CdZn4S5 [I-4m2] | PBEsol | effective mass of electrons: 0.15 m0
BaPbTi2O6 [No. 6], -1.5% biaxial strain in the (001) plane, other dimensions held | PBEsol | effective mass of electrons: 0.69 m0
SnWO5 [No. 107] | PBE | effective mass of electrons: 1.00 m0
MgCdZn2O4 [No. 160] | PBE+D3 | effective mass of electrons: 0.17 m0
GeTiO3 [P4mm] | mBJ (remark: doubtful) | effective mass of electrons: 1.47 m0
Ca2ZrTiO6 [No. 123] | PBE (remark: doubtful) | effective mass of electrons: 0.69 m0
spinel zinc thioaluminate, +1.6% uniaxial strain along [110], other dimensions held | PBE+rVV10L | effective mass of electrons: 0.31 m0
Zn4InGaO7 [No. 194], +2.4% biaxial strain in the (0001) plane, other dimensions held | r²SCAN | effective mass of electrons: 0.19 m0
CLYC (cesium lithium yttrium chloride), +2% uniaxial strain along [110], other dimensions held | optB88-vdW | effective mass of electrons: 1.54 m0
Mg2GeSiO6 [No. 9], +2.4% uniaxial strain along [010] | PBE | effective mass of electrons: 0.44 m0
MgLaAlO4 [No. 107] | PBEsol | effective mass of electrons: 0.35 m0
InScAl2N4 [No. 6] | mBJ | effective mass of electrons: 0.33 m0
Ba3PBi [No. 187] | PBE (remark: doubtful: the gap is so narrow that the bands may be inverted) | effective mass of electrons: 0.18 m0
Ga2AlPAs2 [Imm2], +1% biaxial strain in the (001) plane | RPBE | effective mass of electrons: 0.06 m0
Sn3GeSi2N8 [No. 6], +0.75% biaxial strain in the (100) plane | LDA | effective mass of electrons: 0.27 m0
CdP2 [I4122], +4.5% shear strain between [110] and [001] | WC | effective mass of electrons: 0.33 m0
HfSnO4 [No. 51], -4.5% biaxial strain in the (100) plane | r2SCAN+D3(BJ)-ATM | effective mass of electrons: 0.74 m0
GeSiN2O [No. 4], +3% biaxial strain in the (100) plane | GLLB-SC | effective mass of electrons: 0.42 m0
HfSSe [No. 156], +3% biaxial strain in the (0001) plane, other dimensions held | LDA | effective mass of electrons: 0.58 m0
ZnGa2S4 [Fd-3m] | PBEsol | effective mass of electrons: 0.44 m0
PbZnTe2 [No. 115] | r²SCAN | effective mass of electrons: 0.24 m0
Ge3Si11 [No. 44], -1.5% uniaxial strain along [100] | PBEsol (remark: doubtful: the gap is so narrow that the bands may be inverted) | effective mass of electrons: 0.27 m0
GeC3O8 [No. 5] | PBEsol | effective mass of electrons: 0.87 m0
Sc3InAl2N6 [No. 8] | PBEsol | effective mass of electrons: 0.29 m0